First-principles data

a-InGaZnO$_{4}$, O atom (bonded to 2 In, 1 Ga and 1 Zn; 3.44 Å from the defect) at an O vacancy holding one H (charge -1; as H on metal; the missing O was bonded to 3 In and 1 Ga; nearest metals Ga at 1.5 Å, Zn at 1.9 Å, Ga at 2.2 Å, Zn at 3.2 Å and Ga at 3.3 Å) | r2SCAN meta-GGA (remark: not checked against measurements; a learned potential made the glass; metals trap two of the electrons, and in HSE06 such forms are almost never as stable as charge +1; without the cell's charged background, about 0.2 eV higher per unit of positive charge; with the core hole its sign may differ) | initial-state ΔBE(O 1s) vs. the O mean in the defect-free film 0.71 eV | change in the atom's initial-state O 1s binding energy on introducing the defect 0.03 eV